| crystal | space group | method | result |
|---|---|---|---|
| orthorhombic SnMgAgSe4 | Imma | r2SCAN+rVV10 | normalized first moment of the occupied Se 4p projected density of states about EF -2.27 eV |
| cubic V4GaS8 | F-43m | r²SCAN | normalized first moment of the occupied S 3p projected density of states about EF -3.95 eV |
| monoclinic LaBa5Te6 | C2/m | r2SCAN+rVV10 | normalized first moment of the occupied Te 5s projected density of states about EF -11.63 eV; per-atom electron population of the occupied Te(5p) states 5.2; normalized first moment of the occupied Te 5p projected density of states about EF -3.33 eV |
| tetragonal TiSc4As5 | I4/m | r²SCAN | normalized first moment of the occupied As 4p projected density of states about EF -3.15 eV |
| Y6InAs2Te3 | C2/m | r2SCAN+rVV10 | normalized first moment of the occupied As 4s projected density of states about EF -11.30 eV; per-atom electron population of the occupied As(4p) states 4.0; normalized first moment of the occupied As 4p projected density of states about EF -3.22 eV; per-atom electron population of the occupied Te(5s) states 1.6; normalized first moment of the occupied Te 5s projected density of states about EF -12.43 eV; per-atom electron population of the occupied Te(5p) states 4.6 |
| tetragonal In2AgSe4 | P-42m | r2SCAN+rVV10 | normalized first moment of the occupied Se 4p projected density of states about EF -2.28 eV |
| hexagonal Sc4C2PS | P-6m2 | r²SCAN | normalized first moment of the occupied S 3p projected density of states about EF -3.42 eV |
| tetragonal PdYAs2 | I4/mmm | r²SCAN | normalized first moment of the occupied As 4p projected density of states about EF -3.38 eV |